Calculations on the (110) surface of AgSn4Se5 [I4/m] (19.6 Å film) with r2SCAN+SOC (remark: doubtful: it includes the strain energy of another functional's geometry) yield a γ<sub>surf</sub> of 0.3 J/m2. Calculations on an In<sub>Mg</sub> center (site 5 of 5) in YMg<sub>15</sub> [P-6m2, no. 187] (1 in 30) with r2SCAN meta-GGA yield a density of states within about 0.4 eV of the Fermi energy of 0.448 states/eV per atom. Calculations on a neutral V<sub>Al</sub> center in Al<sub>2</sub>TiCl<sub>8</sub> [C2/c, no. 15] (44-atom cell) with DD-PBE0 (remark: doubtful) yield a calculated largest energy gap near the Fermi level of 2.577 eV. Calculations on CoFe<sub>5</sub>Ge<sub>6</sub> [P2/m, no. 10] with r2SCAN meta-GGA (remark: doubtful: the cell may not be fully relaxed) yield a unit-cell parameter a of 5.019 Å, a unit-cell parameter b of 4.035 Å and a length of lattice vector c of 8.483 Å. With r2SCAN+D3(BJ), we obtain for a Ca<sub>Ba</sub> center (10-fold site) in CdBa<sub>2</sub>S<sub>3</sub> [Pnma, no. 62] (1 in 16) a calculated largest energy gap near the Fermi level of 2.618 eV and a calculated energy separation between the highest filled and lowest empty states of 2.618 eV. With DFT (PBEsol), we obtain for a VMgO<sub>3</sub>(1 1 0) slab [Cmcm, no. 63] (4.7 Å film) a calculated band gap of 1.2 eV. With r2SCAN meta-GGA, we obtain for a film with its surfaces parallel to the (100) planes of AgBS<sub>2</sub> (about 13 Å thick (on the ordered crystal's own axes)) an electron affinity of 4.2 eV. With optPBE-vdW, we obtain for a CaCsSbCl<sub>6</sub>(11-20) slab [P312, no. 149] (14.0 Å film) (remark: doubtful: it includes the strain energy of another functional's geometry) a γ<sub>surf</sub> of 0.3 J/m2.